Computed values

| compound | system | functional | remark | E_vac − E_VBM [eV] |
|---|---|---|---|---|
| WSeTe | sheet, +2.4% biaxial strain in its plane | PBEsol+SOC | - | 4.70 |
| As₂O₃ | sheet | PBEsol+D3(BJ) | - | 6.19 |
| SnHgCl₄ | sheet | DFT (r2SCAN) | - | 7.09 |
| WTe2 | sheet | DFT (r2SCAN) | - | 4.87 |
| MoWSeTe₃ | sheet | hybrid DFT (HSE06) | doubtful | 5.33 |
| Ge₂PtS₃Se₃ | sheet | HSE06@PBE | doubtful | 5.97 |
| Al5InTe3Se3 | sheet | revPBE | doubtful | 5.25 |
| W3Se5S | sheet | HSE06@PBE | doubtful | 5.23 |
| SnSSe | sheet | DFT (r2SCAN) | doubtful | 6.71 |
| ReNbS2Te2 | sheet | DFT (PBEsol) | doubtful | 4.40 |
| Ga2SeS | sheet, -1% biaxial strain in its plane | HSE06@PBE | doubtful | 6.56 |
| CdBr₂ | sheet | hybrid DFT (HSE06) | - | 8.06 |